{"formula": "the gas-phase dissociation Pt(OH)(dmap)⁺ → Pt(OH)⁺ + dmap", "case": "dmap: 1-dimethylamino-2-propoxo", "xc": "ωB97M-V//ωB97X-D3(BJ)", "remark": "not checked against measurements", "dissociation energy D_0 [eV]": 5.90}
{"formula": "reaction Al(CH3)* → Al* + CH3* on Al/Cu-terminated η2-CuAl(001) (axes b < c < a)", "xc": "harmonic transition-state theory on RPBE//rev-vdW-DF2", "base-10 logarithm of the forward reaction rate constant in s⁻¹ at 200 °C": 5.2, "base-10 logarithm of the forward reaction rate constant in s⁻¹ at 300 °C": 6.3, "base-10 logarithm of the forward reaction rate constant in s⁻¹ at 400 °C": 7.1, "common logarithm of the rate constant of the back reaction in s⁻¹ per site, at 300 °C and unit coverages": 7.0}
{"formula": "NTi", "sg": "Fm-3m, no. 225", "case": "open step edge running parallel to [11-2] on N-terminated (111) terraces, not reconstructed, height of one monolayer", "xc": "r2SCAN+rVV10 on rescaled PBEsol geometries", "remark": "this method missed its lab check; may include a rearrangement that the flat terrace's cell can't make; the unreconstructed terrace may be unstable against steps; a single point with large forces left, so relaxing it would change the energy", "formation energy per unit step length extrapolated to the non-interacting step limit from terrace widths between 4.5 and 13.4 Å [meV/Å]": -261.0}
{"formula": "clean cubic TaN(100) in a distorted geometry", "case": "surface Ta atom (bonded to 5 N, and to F of the adsorbate; 0.7 Å below the adsorbate-free surface's top heavy atom; one of 3 alike) beside intact adsorbed SiF4, surface concentration Γ = 0.65 nm⁻²", "xc": "r2SCAN+rVV10", "remark": "the thin slab distorts; the surface is metastable, as it has a lower form; partly dissociated, with a bond stretched by over 18%", "shortest Ta–N bond length [Å]": 2.17, "longest Ta–N bond [Å]": 2.34, "tantalum–fluorine bond distance to the adsorbate [Å]": 2.12}
{"formula": "monoclinic HfO2", "sg": "P21/c", "case": "N on O's site next to N on O's site, on the O site with 4 Hf neighbours at a mean 2.20 Å and the O site with 4 Hf neighbours at a mean 2.20 Å, net spin 1 μB at charge -1 and 0 μB at charge -2, in a metastable form at charge -2", "xc": "HISS", "remark": "one charge is never the lowest (negative U); the pair isn't bound at some charges; the host also self-traps holes; such values missed their lab check", "emission FWHM at 0 K for hole capture in charge state -2 [eV]": 0.50}
{"formula": "Ge(100)-(2×1):H, one H per surface dimer atom", "case": "reaction Ge-H* + ZrCp(NMe2)3 → Ge-NMe2* + ZrH(C5H5)(NMe2)2 (ligand's swap with surface hydrogen), 1.28 nm² slab cell", "xc": "rev-vdW-DF2//r2SCAN+rVV10", "remark": "not checked against measurements", "binding energy before reaction (negative if bound) [eV]": -0.60, "reaction energy ΔE, separated reactants → separated products [eV]": 0.71, "reaction energy ΔE, separated reactants → adsorbed products (before desorption) [eV]": 0.28, "desorption energy of the gaseous product [eV]": 0.44}
{"formula": "Si(100)-(2×1):F with one F per dimer Si atom", "case": "recoil ejection of SiF from the surface, kick 50° from the outward normal at a random open azimuth to the group SiF as a whole, which has 3 Si-Si bonds to the surface and whose Si lies 1.51 Å below the highest atom, 1.18 nm² cell at 0 K, one trajectory after a recoil of 7.925 eV, the departing fragment being the kicked atoms with any ligands that hung on them, less any that have broken away", "xc": "r2SCAN molecular dynamics", "remark": "may be off, as the trajectory didn't conserve energy well", "peak force opposing the fragment's departure [eV/Å]": 2.73, "rise of the departing fragment at the greatest force [Å]": 0.86}
{"formula": "amorphous In-Zn-O with In:Zn = 1:2", "case": "O atom (bonded to 4 Zn; 3.16 Å from the defect) at interstitial H (charge -1; as a hydroxyl; nearest metals In at 2.4 Å, Zn at 2.5 Å, Zn at 2.5 Å, In at 2.6 Å and Zn at 3.4 Å)", "xc": "LAK on r2SCAN geometries", "remark": "such values missed their lab check; a learned potential made the glass; it may ionize in a larger cell; metals trap two of the electrons, and in HSE06 such forms are almost never as stable as charge +1", "nuclear quadrupole coupling constant C_Q of ¹⁷O [MHz]": -1.52}